Computed values

According to r²SCAN+U, NiYBO4 (space group No. 164) has a volume of 9.9 Å³ per atom.
At the r²SCAN+rVV10 level, NiZnLa2S6 (space group No. 2) shows a density of 4.82 g/cm³, an energy above competing phases of 84 meV/atom and a cohesive energy of 4.88 eV/atom.
According to r2SCAN, Zn3BN3 (space group No. 159) has a volume of 12.5 Å³ per atom.
According to r²SCAN+rVV10, Nb2RhO7 (space group No. 127) (remark: the magnetic order is undecided) has a largest atomic moment of 0.51 μB, a magnetisation of 0.00 T, a size of the spin polarisation at Fermi level of 0.00 % and a lead of parallel spins over the best other order of -1 meV per magnetic atom.
According to HSE06, In3As5O12 (space group No. 217) has a theoretical band gap of 3.84 eV.
According to r²SCAN+rVV10, AlInSe2 (space group No. 122) has a density of 4.60 g/cm³ and a cohesive energy of 3.65 eV/atom.
According to PBEsol, the (010) surface of CoPd5Si3 (space group Amm2) (no spin) has a work function of 4.85 eV.
At the r2SCAN level, CuWSi (space group No. 164) shows a volume of 13.8 Å³ per atom.
At the r2SCAN level, ZrLa2O5 (space group No. 11) shows a net moment of 0.00 μB per atom.
According to the RPA on formation and cohesion (on r²SCAN's orbitals), orthorhombic SnCa2 has a cohesive energy by the RPA of 2.85 eV per atom.
At the r2SCAN level, Ge3MoN3 (space group P-1) shows a density of 5.86 g/cm³, an energy above competing phases of 71 meV/atom, a cohesive energy of 4.71 eV/atom and a states at Fermi level of 0.12 per eV per atom.
At the r2SCAN level, In6NiCo3 (space group No. 8) shows a bulk modulus of 90 GPa.